Calculations on a defect pair of a nitrogen substitutional on oxygen and a tantalum substitutional on hafnium in m-hafnium oxide (O site, CN = 3 (Hf), d_avg = 2.08 Å, M = 0 μB (q = +2), 1 μB (q = +1)) with DD-r²SCAN (remark: one charge is never the lowest (negative U); a lower electronic state was found; the carrier changes its orbital on the way; one vibration describes it poorly; the host also self-traps holes; such barriers missed their lab check, and real ones can be far lower) yield a hole capture barrier E_b (classical, CCD, initial charge state q = +1) of 0.21 eV and a hole capture barrier from Marcus theory (initial charge state +1) of 0.16 eV.
With DFT-PBEsol, we obtain for the band of the Si-N stretch of NH bonded to Hf and Si (mixed with the motion of the slab's own bonds; twist of NH2 bonded to Hf and Si; 2 modes per cell) at the reacting site before the step N-Hf(NH2)(NMe2)2* + NH3 → N-Hf(NH2)2(NMe2)* + HNMe2 (earlier: Hf(NMe2)4 binds at N-H and loses NMe2 as HNMe2, then NH3 replaces the grafted group's NMe2 with NH2, releasing HNMe2) on β-Si3N4(0001) with 6.0 NH2 and 6.0 NH per nm² (1.5 nm² cell) (remark: such values missed their lab check in r2SCAN+rVV10) a harmonic vibrational frequency (intensity-weighted average) of 865 cm^-1.